DFT results

tetragonal Y5Ir4Ni(110) surface (P4/mmm, No. 123), 7.1 Å film by SevenNet-l3i5 (machine-learned potential) → surface energy per unit area 0.85 J/m^2
rhombohedral Pd(0001) surface (R-3m, No. 166), 20.4 Å film by DFT (r2SCAN) → surface energy per unit area 1.49 J/m^2 [experiment: Pd (fcc, Fm-3m): mean surface energy = 2.1 J/m²]
Au3In (Pmmn), (001) surface, 5.1 Å film by DFT (r2SCAN) → surface energy per unit area 0.53 J/m^2
tetragonal Pt5Cu4(100) surface (I4/mmm, No. 139), 4.0 Å film by DFT (r2SCAN) → surface energy per unit area 1.91 J/m^2
trigonal K2SiH6(11-20) surface, 10.6 Å film by PET-OMAD-S (machine-learned potential) → surface energy per unit area 0.41 J/m^2
monoclinic Pd2NiTe6(010) surface (C2/m, No. 12), 8.0 Å film by r2SCAN-L (remark: doubtful: it includes the strain energy of another functional's geometry) → surface energy per unit area 0.49 J/m^2
orthorhombic Ag2GeS2Se(110) surface (Cmc21, No. 36), 18.0 Å film by PET-OMat-S (machine-learned potential) → surface energy per unit area 0.21 J/m^2
orthorhombic Ti3MoRh(001) surface (Cmcm, No. 63), 8.8 Å film by r2SCAN+SOC (remark: doubtful: it includes the strain energy of another functional's geometry) → surface energy per unit area 2.24 J/m^2